Simulation summary

We ran DFT-r2SCAN on YFe2NiGa4 (R-3m) and found that its transverse wave speed cT in a polycrystalline solid is 2.416 km/s and its Debye temperature derived from elastic moduli is 321.4 K.
Measurements on Al0.40Ga0.60As (alloy, F-43m) find a band gap of 1.92 eV (film, 296 K, band-edge photoluminescence peak energy, composition by AES). When Al2 As5 Ga3 (No. 119) (uniaxially strained by +3% along [100]) is calculated with GW (G0W0@PBE) (remark: doubtful: the k-mesh, or the interpolation on it, may be too coarse), the theoretical direct band gap is 1.532 eV.
We ran AM05 on spinel Ni2GeO4 (external pressure of 5 GPa) and found that its magnetic moment is 0.57 μB per atom.
When Au2 W1 (No. 191) is calculated with DFT-PBEsol, the average DOS within approximately ±0.2 eV of the Fermi level is 0.971 states/eV per atom, the average Fermi velocity is 2.824 10⁵ m/s, the polycrystalline shear modulus in the Voigt-Reuss-Hill approximation is 66.84 GPa, the E_Hill is 183.3 GPa, the elastic modulus C11 is 344.8 GPa and the elastic modulus C12 is 215.0 GPa.